First-principles data

Task: estimate the PBEsol+DMFT result for InFeGa (space group Cmcm).
Answer: maximum long-time d-shell magnetic moment in the paramagnetic phase 0.644 μB, maximum equal-time d-shell moment 1.818 μB and quasiparticle mass enhancement 1/Z 1.658

Q: What does PBEsol+DMFT give for Al2CrCu (space group P4/mmm, #123)?
A: The maximum long-time d-shell magnetic moment in the paramagnetic phase is 1.383 μB and the maximum equal-time d-shell moment is 2.299 μB.

Q: What does PBEsol+DMFT give for fluorine at the nitrogen position (site 1 of 2) in CN3Ti4 (space group Cmmm, #65) (16.7% F-doped)?
A: The maximum long-time d-shell magnetic moment in the paramagnetic phase is 0.068 μB and the maximum equal-time d-shell moment is 1.477 μB.

Q: What does PBEsol+DMFT give for Co2Cu2Pt (space group Immm, #71)?
A: The maximum long-time d-shell magnetic moment in the paramagnetic phase is 1.278 μB, the maximum equal-time d-shell moment is 1.758 μB and the quasiparticle mass enhancement 1/Z is 3.656.

Task: estimate the PBEsol+DMFT result for a neutral tungsten-site vacancy in Co4MoRh2W (space group Amm2, #38) (cell size N_atoms = 32).
Answer: maximum long-time d-shell magnetic moment in the paramagnetic phase 0.538 μB and maximum equal-time d-shell moment 1.793 μB

Q: What does PBEsol+DMFT give for neutral manganese on the zinc site in AgMnZn (space group P4/nmm, #129) (cell size N_atoms = 24)?
A: The maximum long-time d-shell magnetic moment in the paramagnetic phase is 3.232 μB and the maximum equal-time d-shell moment is 3.431 μB.

Q: What does PBEsol+DMFT give for the (10-10) surface of TaFeGe (space group P-62m) (16.1 Å film)?
A: The maximum long-time d-shell magnetic moment in the paramagnetic phase is 2.028 μB and the maximum equal-time d-shell moment is 2.412 μB.

Task: estimate the PBEsol+DMFT result for GaNi14Ta (space group P4/mmm, #123).
Answer: maximum long-time d-shell magnetic moment in the paramagnetic phase 0.363 μB and maximum equal-time d-shell moment 1.050 μB

Task: estimate the PBEsol+DMFT result for Pb substituting for Ga in Mn2Fe4Ga2C (space group P4/mmm) (25% Pb).
Answer: maximum long-time d-shell magnetic moment in the paramagnetic phase 2.350 μB and maximum equal-time d-shell moment 2.877 μB

Task: estimate the PBEsol+DMFT result for Cu2O3Sr (space group Pmmn, #59).
Answer: maximum long-time d-shell magnetic moment in the paramagnetic phase 0.791 μB and maximum equal-time d-shell moment 0.919 μB

Task: estimate the PBEsol+DMFT result for In2MnO6Sn (space group R-3, #148) (remark: not the ground state).
Answer: maximum long-time d-shell magnetic moment in the paramagnetic phase 4.842 μB and maximum equal-time d-shell moment 4.858 μB

Task: estimate the PBEsol+DMFT result for FeIr3 (space group Pm-3m, #221).
Answer: maximum long-time d-shell magnetic moment in the paramagnetic phase 0.780 μB and maximum equal-time d-shell moment 2.010 μB

Task: estimate the PBEsol+DMFT result for platinum at the nickel position in Co2Ga2IrMn2Ni (space group P-4m2, #115) (1/4 substitution).
Answer: maximum long-time d-shell magnetic moment in the paramagnetic phase 3.481 μB and maximum equal-time d-shell moment 3.656 μB

Task: estimate the PBEsol+DMFT result for cobalt at the ruthenium position in C2MnRuY (space group I-4m2, #119) (1/5 substitution).
Answer: maximum long-time d-shell magnetic moment in the paramagnetic phase 0.953 μB and maximum equal-time d-shell moment 2.083 μB

Q: What does PBEsol+DMFT give for the (110) surface of AlCuNiTi (space group F-43m, #216) (film 4.2 angstroms in thickness)?
A: The maximum long-time d-shell magnetic moment in the paramagnetic phase is 0.295 μB, the maximum equal-time d-shell moment is 1.681 μB and the quasiparticle mass enhancement 1/Z is 1.239.

Task: estimate the PBEsol+DMFT result for gold at the manganese position in Heusler Co2MnSi (space group Fm-3m, #225) (1/8 substitution).
Answer: maximum long-time d-shell magnetic moment in the paramagnetic phase 3.350 μB and maximum equal-time d-shell moment 3.541 μB

Task: estimate the PBEsol+DMFT result for O substituting for N in W3Ni2N (space group P4132) (1 in 4).
Answer: maximum long-time d-shell magnetic moment in the paramagnetic phase 0.073 μB and maximum equal-time d-shell moment 1.061 μB

Q: What does PBEsol+DMFT give for the (100) surface of CoPd3 (space group I4/mmm, #139) (film 5.7 angstroms in thickness)?
A: The maximum long-time d-shell magnetic moment in the paramagnetic phase is 1.937 μB and the maximum equal-time d-shell moment is 2.020 μB.

Task: estimate the PBEsol+DMFT result for the (100) surface of AsNiSb (space group Pmn21, #31) (film 9.3 angstroms in thickness).
Answer: maximum long-time d-shell magnetic moment in the paramagnetic phase 0.093 μB, maximum equal-time d-shell moment 1.001 μB and quasiparticle mass enhancement 1/Z 1.131

Task: estimate the PBEsol+DMFT result for Co3CuS8 (space group R-3).
Answer: maximum long-time d-shell magnetic moment in the paramagnetic phase 0.429 μB and maximum equal-time d-shell moment 1.418 μB

Task: estimate the PBEsol+DMFT result for neutral gadolinium on the copper site in Cu2GdO4 (space group I41/a, #88) (cell size N_atoms = 28).
Answer: maximum long-time d-shell magnetic moment in the paramagnetic phase 0.465 μB and maximum equal-time d-shell moment 0.905 μB

Q: What does PBEsol+DMFT give for the (101) surface of Mn2ZnZr3 (space group P4/mmm, #123) (film 9.1 angstroms in thickness)?
A: The maximum long-time d-shell magnetic moment in the paramagnetic phase is 3.714 μB and the maximum equal-time d-shell moment is 3.814 μB.

Q: What does PBEsol+DMFT give for NiRu2Si2Ti (space group P4mm, #99)?
A: The maximum long-time d-shell magnetic moment in the paramagnetic phase is 0.147 μB, the maximum equal-time d-shell moment is 1.581 μB and the quasiparticle mass enhancement 1/Z is 1.187.

Q: What does PBEsol+DMFT give for a neutral Au vacancy in Ag2AuVS4 (space group I-42m) (32-atom cell)?
A: The maximum long-time d-shell magnetic moment in the paramagnetic phase is 0.000 μB and the maximum equal-time d-shell moment is 1.763 μB.